Computed values

1. rhombohedral InScTe₂ (R3̄m): PBEsol enthalpy of formation -0.83 eV atom⁻¹
2. hexagonal N₆NbTa₅ (P6̄): PET-OMAD-S (machine-learned potential) enthalpy of formation -1.32 eV atom⁻¹
3. AcAgOS (P4/nmm): TM enthalpy of formation -2.09 eV atom⁻¹
4. BaScAgTe2Se (Cmcm): r²SCAN enthalpy of formation -1.45 eV atom⁻¹
5. tetragonal As₄BePb₂Zn (I4̄): BEEF-vdW enthalpy of formation -0.01 eV atom⁻¹
6. monoclinic Nb₃S₁₀V (Pm): r²SCAN+D3(BJ) enthalpy of formation -0.87 eV atom⁻¹
7. tetragonal Ag₂BO₄Sc (I4̄): WC enthalpy of formation -1.88 eV atom⁻¹
8. W2Ni (I4/mcm): HSE06 enthalpy of formation 0.24 eV atom⁻¹